Simulation summary

According to MACE-MPA-0+D3(BJ) (machine-learned potential), the (010) surface of Na2PtS2 (Immm) (9.9 Å film) has a surface energy of 0.8 J/m2.
At the PBEsol level, Ir2Co3Ag(11-20) surface (No. 156) (5.3 Å thick film) shows a surface energy of 2.6 J/m2.
At the BEEF-vdW level, the (101) surface of TaNb4Ge3 (I4/mcm) (9.1 Å film) (remark: doubtful: it includes the strain energy of another functional's geometry) shows a surface energy of 1.9 J/m2.
At the r2SCAN level, the (101) surface of Ti4CuBi2 (I4/mcm) (10.9 Å film) shows a surface energy of 1.4 J/m2.